Formula; Space group; Case; Functional; Remark; Result
(100) ordered In0.8Al0.2Sb surface; I-4m2; 6.9 Å thin film; HSE06; -; "mean nearest-neighbour distance 2.784 Å; vertical distance between the film's topmost and bottommost nuclei 5.177 Å; min. internuclear distance 2.661 Å"
(010) MgMnBi2S4Cl2 surface; C2/m; 3.8 Å thin film; PBEsol; not the ground state; surface energy 0.30 J/m^2
ordered Cd0.6Zn0.4S0.6Te0.4; I-4m2; neutral vacant cadmium site (Va_Cd) (next to 4 S), relative to the pure elements, supercell of 30 atoms; r2SCAN; -; ΔE_f 3.76 eV
B5P2As2Sb; R3m; neutral vacant arsenic site (Va_As) (site 2 of 2), relative to the pure elements, supercell of 30 atoms; PBEsol; -; ΔE_f 5.58 eV
Mg8Ag6Sn intermetallic; R-3; (11-20) face, 8.0 Å thin film; HSE06; -; calculated electronic band gap 0.00 eV
fergusonite YTaO4; C2/c; palladium substitutional on tantalum (Pd_Ta), on 1 of 4 sublattice sites; PBEsol; -; "net magnetic moment of the simulation cell (spin only) 1 Bohr magnetons; maximum spin magnetic moment on a single atom 0.272 Bohr magnetons"
BaScAu intermetallic; P4/nmm; (100) face, 7.2 Å thin film; HSE12s+SOC; doubtful: it includes the strain energy of another functional's geometry; surface energy 0.72 J/m^2
MnCo intermetallic; P-3m1; (10-10) face, 4.2 Å thin film; PBEsol+DMFT; -; "highest long-lived on-site d-electron moment in the paramagnetic (PM) phase 2.142 Bohr magnetons; maximum short-time (τ = 0) d-shell moment 2.843 Bohr magnetons"
Ta3NbMo4; P4/mmm; -; PBEsol; -; electronic density of states near the Fermi level (within about 0.4 eV) 0.682 states/eV per atom
Cu4ZrSnS6; Cm; -; PET-MAD-S 1.6 (machine-learned potential); -; incompressibility 74 GPa
YB (yttrium boride); Cmcm; -; HISS; -; calculated electronic band gap 0.00 eV
2H-TaS2; P63/mmc; O substituting for S, 1 in 16; optB86b-vdW; doubtful: it includes the strain energy of another functional's geometry; substitution energy E_sub -1.73 eV
Hf3MnN (hafnium manganese nitride); Cmcm; -; r2SCAN; -; "a 3.261 Å; lattice parameter b 11.21 Å; lattice constant c 8.493 Å; mass density 12.93 g/cm3; mean nearest-neighbour distance 2.324 Å; average bond length from Mn to its 8 closest atoms 2.708 Å"
MgBi4O8 (magnesium bismuth oxide); P1; tin substitutional on bismuth (Sn_Bi) (site 3 of 4), on 1 of 8 sublattice sites; r2SCAN; -; substitution energy E_sub -1.84 eV
ordered In0.875Al0.125As; Pmm2; -; LDA; -; calculated occupied-unoccupied gap 0.027 eV
Pt7Ni2; P-31m; -; PBEsol+DMFT; -; "highest long-lived on-site d-electron moment in the paramagnetic (PM) phase 0.555 Bohr magnetons; maximum short-time (τ = 0) d-shell moment 1.066 Bohr magnetons; quasiparticle mass enhancement 1/Z 1.537"
Zr3FeSi3 (zirconium iron silicide); C2/m; manganese substitutional on iron (Mn_Fe), on 1 of 6 sublattice sites; TM; doubtful: it includes the strain energy of another functional's geometry; substitution energy E_sub 0.24 eV
TaMoN (tantalum molybdenum nitride); Cm; (010) face, 7.3 Å thin film; r2SCAN+D3(BJ); -; surface energy 3.32 J/m^2
YScPd intermetallic; P31m; neutral vacant scandium site (Va_Sc), supercell of 27 atoms; r2SCAN; -; max. displacement of host atoms 0.265 Å
NbW4 intermetallic; C2/m; -; PET-OMat-S (machine-learned potential); -; formation energy -0.04 eV/atom
NpS; Fm-3m; (001) surface, 13.5 Å film; r2SCAN; -; surface energy 0.44 J/m^2
monoclinic wolframite-type CuWO4; P2/c; (010) surface, 11.0 Å film; PBEsol; "not the ground state; doubtful: two programs disagree under PBEsol"; "electronic density of states near the Fermi level (within about 0.2 eV) 0.405 states/eV per atom; spin polarization around the Fermi energy -65.16 %"
HfB12; Fm-3m; (001) surface, 11.0 Å film; LDA; -; surface energy 4.10 J/m^2
Ba2BiTaO6; C2/m; Ge substituting for Ta, 1 in 4; N12; doubtful; net magnetic moment of the simulation cell (spin only) 0.917 Bohr magnetons
β-NaFeO2-type MgSiN2; -; manganese substitutional on silicon (Mn_Si), on 1 of 8 sublattice sites; HSE06; -; substitution energy E_sub 4.47 eV
Cs2KIrF6 (cesium potassium iridium fluoride); Fm-3m; -; BLYP; -; "shear modulus (VRH average) 15.96 GPa; modulus of elasticity (Hill average) 41.39 GPa; C11 67.16 GPa; C12 17.25 GPa; C44 11.74 GPa"
CoPS; Pca2_1; iron substitutional on cobalt (Fe_Co), on 1 of 8 sublattice sites; PBEsol; -; "net magnetic moment of the simulation cell (spin only) 1 Bohr magnetons; maximum spin magnetic moment on a single atom 0.844 Bohr magnetons"
Au4Ag5 intermetallic; I4/mmm; -; mBEEF; doubtful: it includes the strain energy of another functional's geometry; formation energy -0.06 eV/atom
Co3Pd3Ni; R3m; -; PET-OMat-S (machine-learned potential); -; "C44 61.08 GPa; ν (Hill average) 0.324; longitudinal sound velocity v_l (polycrystalline) 5.260 km/s; polycrystalline transverse sound velocity 2.682 km/s; Debye temperature derived from elastic moduli 380.8 K"
K2PtC6N6; P-31m; -; HSE06; -; "calculated widest gap in the density of states around E_F 7.325 eV; calculated occupied-unoccupied gap 7.325 eV"
ordered Sn0.25Si0.25Ge0.5C; I2_12_12_1; -; LDA; doubtful: it includes the strain energy of another functional's geometry; mixing enthalpy with respect to P-4m2 SiGeC2 and P-4m2 SnGeC2 2.511 meV per atom
Cs8SeCl5Br2; P2/m; far pair; r2SCAN+D3(BJ)-ATM; doubtful: it includes the strain energy of another functional's geometry; E(pair) − E(isolated defects) 0.005 eV